At the r2SCAN+rVV10 level, monoclinic (P21/c) Hf0.5Zr0.5O2 with Ge on 6.25% of the cation sites and Ti on 6.25% of the cation sites (stress-free, one quasi-random Hf14Zr14Ge2Ti2O64 cell) shows a β of 98.7 deg and a cell volume normalized per cation site of 34.17 Å^3.
According to r2SCAN+rVV10, Ca-doped monoclinic ZrO2 (P21/c) with Ca on 3.12% of cation sites and charge-compensating vacancies on 1.56% of O sites (in-plane cell vectors of the polar phase's (001) plane scaled by +1% biaxial strain, own orientation of lowest energy, one special quasi-random Zr31CaO63 cell) has a β of 99.0 deg, a cell volume normalized per cation site of 35.34 Å^3 and a (σ_xx + σ_yy)/2 with z along the plane normal, tensile positive of 2.9 GPa.
According to r2SCAN+rVV10, In-doped monoclinic Hf0.5Zr0.5O2 (P21/c) with In on 12.5% of cation sites and charge-compensating vacancies on 3.12% of O sites (relaxed lattice parameters and positions (zero stress), one Hf14Zr14In4O62 SQS, no configurational averaging) has a β of 99.0 deg and a cell volume normalized per cation site of 34.98 Å^3.
At the r2SCAN+rVV10 level, N-substituted m-phase Hf0.5Zr0.5O2 (P21/c) with an anion-site N fraction of 3.12% and a compensating O-vacancy fraction of 1.56% (relaxed lattice parameters and positions (zero stress), one Hf16Zr16O61N2 SQS, no configurational averaging) shows a β of 99.4 deg and a cell volume normalized per cation site of 34.78 Å^3.